First-principles data

compound; symmetry; case; method; result
ZrTiVN₃; No. 156; Cl replacing N (next to 3 Ti and 3 V), 16.7% Cl-doped; GGA-PBEsol; density of states within about 0.4 eV of the Fermi level 0.530 states/eV per atom
Ag₃Sb; No. 59; Si replacing Sb, 25% Si-doped, under +1% (010) epitaxial strain; GGA-PBE; "lattice constant a 4.950 Å; lattice constant b 5.850 Å; lattice constant c 5.440 Å; mean distance from the doped site to its 12 nearest neighbours 2.962 Å; change in volume per atom -1.955 %"